Calculated properties

substitutionally Nb-doped MgZnO2 (Pmc21), Nb_Zn on 3.12% of the Zn sites, 6.6×10²⁰ cm⁻³, neutral dopants arranged periodically in an ordered alloy, fixed undoped r2SCAN cell, without spin-orbit interaction; r2SCAN (remark: not checked against measurements); mean energy of the second-lowest majority-spin Nb d level in the conduction band above the valence band edge: 4.90 eV; lower edge of the second-lowest majority-spin Nb d resonance in the conduction band relative to the valence band maximum: 4.79 eV; upper edge of the second-lowest majority-spin niobium d level in the conduction band above the valence-band maximum: 5.10 eV; filling fraction of the second-lowest Nb d level in the conduction band for the majority spin: 0.0 %; second-lowest majority-spin Nb d conduction-band level weight on Nb: 54 %
amorphous In2O3, In atom (bonded to 4 O; 2.02 Å from the defect) at an O vacancy (charge 0; the missing O was bonded to 3 In; nearest metals In at 1.9 Å, In at 2.0 Å, In at 2.3 Å, In at 2.5 Å and In at 3.4 Å); r2SCAN (remark: such values missed their lab check, which had only other elements; a learned potential made the glass; it may ionize in a larger cell; includes a lasting rearrangement of the glass); indium-115 quadrupolar coupling C_Q: -178 MHz; electric-field-gradient (EFG) asymmetry η: 0.48
4H-SiC (P63mc), S on C's site next to interstitial C, on the hexagonal site of C, net spin 1 μB at charge +1 and 0 μB at charge 0, in a metastable form at charge +1; r2SCAN (remark: it has rearranged away from the named sites; this method missed its lab check); (+/0) CTL above the VBM: 0.35 eV; donor ionization energy (+/0): 2.26 eV
the aqueous cleavage of the Si-O bond of Si(NH2)2(OH)-OSiH3 (a cluster model of silicon oxynitride) by water (helped by NH3), 3 further explicit waters, etchant at 1 mol/L, associative path; r2SCAN-D4/SMD//B3LYP-D4 (remark: this method missed its lab check); Gibbs free energy of association of the separated reactants into the reactant complex at 25 °C: 11.6 kJ mol⁻¹; activation free energy ΔG‡ from the isolated reactants to TS1 at 25 °C (H transfer with formation of the Si-O bond): 41.6 kJ mol⁻¹; Gibbs free energy of the first intermediate (adduct) relative to the separated reactants at 25 °C: -1.3 kJ mol⁻¹; G_rel of the 2nd TS (H transfer, 25 °C, reference: reactants at infinite separation): 8.3 kJ mol⁻¹; ΔG(separated reactants → adduct Int2) at 25 °C: -25.7 kJ mol⁻¹; free energy at 25 °C of the third activated complex (2 hydrogen transfers) with the separated reactants taken as zero: 14.6 kJ mol⁻¹
the gas-phase abstraction SiH(N(CH3)2)3 + O → Si(N(CH3)2)3 + OH; ωB97X-D3(BJ); length of the reacting Si–H bond in the first reactant: 1.49 Å; Mayer bond order of the reacting Si-H bond in the first reactant: 0.97; Hirshfeld atomic charge on silicon in reactant 1: 0.41 e
ZnTe (F-43m), Si on Zn's site, neutral, Si relaxed off the site, like an interstitial beside a vacancy, 1e20 defects/cm³; r2SCAN + T-matrix and Boltzmann transport (remark: this method missed its lab check); LTC at 300 K with the defect modelled solely by its mass difference ΔM: 17.3 W/m-K; κL (300 K, defect IFC perturbation only): 10.2 W/m-K
reaction MoCp2Cl2* → Mo(cyclo[CCHCHCHCH])CpCl2* + H* on Mo(110) precovered with 3.4 C2H5 per nm², simulation cell of 1.75 nm² in the surface plane; harmonic transition-state theory on r2SCAN+rVV10//rev-vdW-DF2 (remark: the same calculation in rev-vdW-DF2 missed its lab check on clean surfaces' barriers; an adsorbed state may be short-lived; it may split as it lands; may be too fast, as any rise to the separated fragments isn't counted; further bonds break past the saddle); log10 of the forward rate coefficient in s⁻¹ at 200 °C: 11.6; log10 of the forward rate coefficient in s⁻¹ at 300 °C: 11.8; log10 of the forward rate coefficient in s⁻¹ at 400 °C: 11.9
elementary step CHCHCCHCH2CHC* + O* → CCHCH2CHCCHC* + OH* on Pt(111); r2SCAN+rVV10//rev-vdW-DF2 (remark: the same calculation in rev-vdW-DF2 missed its lab check); E_act vs. separately adsorbed reactants: 1.74 eV
one Ta atom on free-standing pristine monolayer h-BN, at 6% biaxial tension, at the transition state for passing through; r2SCAN+rVV10; E_def(sheet): 13.05 eV
polar orthorhombic HfO2 (space group 29) with cation-site Be at 3.12% and compensating O vacancies on 1.56% of the O sublattice, uniform cation-plane-crossing switching path through Pbcm (oxygen crosses), (111) film, ε_biax = 0%, one quasirandom Hf31BeO63 cell; r2SCAN+rVV10 (remark: not checked against measurements); energy barrier to polarisation reversal, ΔEb: 175.5 meV per formula unit; end-point energy difference of the switching path (final minus initial) at fixed dopant arrangement: 14.2 meV per formula unit; spontaneous polarisation along c, taken as half the switched charge: 70.2 μC/cm²; out-of-plane component of the spontaneous polarization (Ps): 41.1 μC/cm²
Si0.5Ge0.5(100)-(2×1), with one Cl on each dimer atom, etch step (*Ge)2(*GeCl)SiCl + Cl(g) → (*Ge)(*GeCl)SiCl2 + *Ge• (Cl• breaking the Si-Ge back bond, from the Si side), at a site where one Si atom starts bonded to Cl at 2.04, Ge at 2.38, Ge at 2.39, Ge at 2.46 Å, 1.22 nm² cell; HSE06-D3(BJ)//r2SCAN+rVV10 (remark: not checked against measurements; one random arrangement of the alloy; without the halogen atom's spin-orbit coupling); adsorption energy before reaction (negative if bound): -0.24 eV
ZrCl4 adsorbed on Ge(110), with one H on each top Ge atom, coverage 0.74 per nm², intact; r2SCAN+rVV10; E_def(surface): 0.01 eV; adsorbate deformation energy: 0.05 eV; interaction energy between the deformed adsorbate and the deformed surface: -0.47 eV; Ec^nl contribution to E_ads: -0.29 eV; adsorption ΔZPE: 0.01 eV; highest harmonic wavenumber of the adsorbate: 414 cm-1
m-HfO2, substitutional aluminum impurity at the hafnium site neighboring a substitutional lutetium impurity at the hafnium site, charge -1, spin 1/2, about C1 symmetry, nucleus: Al with 6 O at 1.85 to 2.16 Å, part of the defect, 1.89 Å from the atom with the most spin; DD-PBE0 on HSE06 geometries (remark: this charge is never the stable one; the isotropic part lacks core polarization); isotropic hyperfine parameter a for ²⁷Al: -13.2 MHz; ²⁷Al dipolar hyperfine coupling b (A∥ = a_iso + 2b): 0.84 MHz
orthorhombic Al2Ti (Cmmm, #65), nitrogen at an interstitial site neighboring an aluminum vacancy defect, Al vacancy at Wyckoff 2b, a < b; r2SCAN (remark: not checked against measurements); formation energy above that of the most favorable N site, at the Al-rich extreme where the formation energy of a native defect falls to zero: 1.57 eV; formation energy above that of the most favorable N site, at the Ti-rich extreme where the formation energy of a native defect falls to zero: 0.80 eV; E_f − E_f,min for N sites at mid-range chemical potentials: 1.18 eV
alpha-Al2O3 (R-3c, #167), substitutional platinum impurity at the aluminum site, lowest formation energy configuration for each q; HSE06 (remark: not checked against measurements); minimum principal component of the elastic dipole tensor, charge state +1, Fermi level at the valence band maximum (positive for expansion): 8.0 eV; elastic dipole tensor, middle principal component, q = +1, EF at VBM, positive if the defect expands the lattice: 8.0 eV; most positive principal value of the elastic dipole tensor for charge state +1, Fermi level pinned at the VBM (positive for an expansive defect): 15.0 eV
F_O in amorphous In-Ga-Zn-O (In:Ga:Zn = 3:2:1), O site with Ga–O = 1.84 Å and In–O = 2.08, 2.11 Å before defect formation; HSE06 (relaxed in HSE06) (remark: a learned potential made the glass; not checked against measurements; one site in one model); Fermi level, counted upwards from the conduction band minimum, at which the ion takes two electrons and parts into a neutral O vacancy and a distant ion (charge +1): 0.66 eV